Task: estimate the r2SCANh result for Si15C16P (Pm).
Answer: net magnetization 0.00 μB per atom

Task: estimate the HSE06+D3 result for Ti6BS13Cl (R3).
Answer: cell volume per atom 20.1 Å3/atom

Q: What does r²SCAN give for a neutral Ga vacancy in MgGaON (Pca21)?
A: The vacancy-induced Δμ_tot is 1 μ_B.

Task: estimate the r²SCAN result for the (0001) surface of AlZrTe2 (P-3m1).
Answer: E_surf 0.12 J m-2

Task: estimate the r2SCAN+rVV10 result for the (102) surface of Li4CuGa2SbS8 (P-42m).
Answer: E_surf 0.71 J m-2

Task: estimate the r2SCAN+rVV10 result for CaPbTeO6 (P42nm).
Answer: cell volume per atom 13.2 Å3/atom

Task: estimate the r²SCAN result for the (3-2-12) surface of Th3Pt4 (R-3).
Answer: E_surf 1.31 J m-2

Task: estimate the r²SCAN result for HfTa2C2 (hafnium tantalum carbide) (R-3m).
Answer: net magnetization 0.00 μB per atom